PBEsol (partly with r2SCAN force constants) + T-matrix and Boltzmann transport run on wurtzite AlN (P63mc), interstitial Cr, charge +3, 3 unpaired electrons, no free-carrier scattering, 1e20 defects/cm³ (remark: the same calculation in r2SCAN missed its lab check on dopants that give free carriers; the defect's scattering is probably a little low; leaves out scattering by the defect's spin or reorientation) finished: mean phonon-defect scattering rate from the force-constant change alone (2 THz) = 0.84 ns⁻¹, mean phonon-defect scattering rate from the force-constant change alone (3 THz) = 7.9 ns⁻¹, mean phonon-defect scattering rate from the force-constant change alone (4 THz) = 100 ns⁻¹, mean phonon-defect scattering rate from the force-constant change alone (6 THz) = 100 ns⁻¹, mean phonon-defect scattering rate from the force-constant change alone (8 THz) = 160 ns⁻¹, mean phonon-defect scattering rate from the force-constant change alone (12 THz) = 230 ns⁻¹